Computed values

We ran r²SCAN+rVV10 with HSE06 band edges on a tin-on-indium substitution (SnIn) in As1 In1 (Δμi = 0 for all elements, relative to the elemental phases) (remark: not checked against measurements) and found that its energy of defect formation with the Fermi level at the gap centre is 0.24 eV and its defect charge state q (EF at midgap) is 1 e. When O-vacancy defect near the interface of an amorphous Al2O3 film on amorphous InGaZn4O7 (2.6 Å into the amorphous InGaZn4O7 from interface 2, total charge 0, reaction: the O vacancy + H2 → 2 H on its cations) is calculated with HSE (remark: one path at one site in one model; the start differs between HSE06 and r2SCAN; not checked against measurements), the initial-state energy relative to the isolated neutral site and gas-phase H2 is 0.70 eV.